Simulation summary

compound & functional & remark & activation barrier from the adsorbed reactant [eV] \\
\hline
the reaction CH3C(C)CH2* → CH3C(C)CH* + H* on Ru(10-15) & optB88-vdW//rev-vdW-DF2 & the same calculation in rev-vdW-DF2 missed its lab check & 0.30 \\
the reaction CH2CH* → CH2* + CH* on Mo(110) & RPBE//rev-vdW-DF2 & the barrier may be far too high, as the path may not begin at the reactant's lowest pose; only an estimate, as no saddle converged & 0.95 \\